Computed values

With HSE06, we obtain for CaCrP2O7 [P-1] a calculated band-gap energy of 4.60 eV.